DFT results

MgSnAsP (#24) by r2SCAN + spin-orbit coupling -> valence-band split-off energy 0.19 eV, valence-band spin-splitting energy 1 meV, spin-splitting parameter α of the valence band 0.09 eV Å, spin splitting of the conduction band 0.00 meV
tetragonal BaTiO3 (P4mm) by r2SCAN -> hydrostatic pressure coefficient of the energy gap 8.0 meV/GPa, calculated dE_g/d ln V -0.92 eV, bulk modulus of elasticity 115 GPa [lab value: bulk modulus 177 GPa (tetragonal, polycrystal, 293 K)]